DFT results

Formula; Space group; System; measured; Theory; Result
3C-SiC(110) slab; -; 6.2 Å film, hydrogen-capped; bulk SiC (3C, F-43m): smallest direct gap = 6.0 eV (298 K); HSE06@PBE; computed direct gap E_g,dir 3.449 eV
RbK2AuO; P4/mmm; -; -; LAK; volume 30.7 Å^3/atom
InSbSeTe2; No. 160; ultrathin sheet, 2 layers; -; LDA+SOC; computed band-gap energy 0.00 eV
RuNiGe2; No. 4; -; -; PBE; volume 13.8 Å^3/atom